DFT results

[GGA-PBEsol] trigonal Ta2Nb2CN (P3m1), -1% biaxial strain in the (0001) plane: density of states within about 0.2 eV of the Fermi level = 0.380 states/eV per atom, energy relative to the unstrained cell = 4.278 meV/atom, mean in-plane stress, positive in tension = -4.874 GPa
[LAK] trigonal SrCaAu2Ga2 (P-3m1), +1.5% uniaxial strain along [1-100]: density of states within about 0.2 eV of the Fermi level = 0.472 states/eV per atom